With PET-OMat-S (machine-learned potential), we obtain for Hg3Sb (Pmmm) (at 4 GPa) (remark: doubtful: it relaxed to a cell whose proportions differ from the given one's by over 8%) an atomic volume of 24.5 Å³ per atom.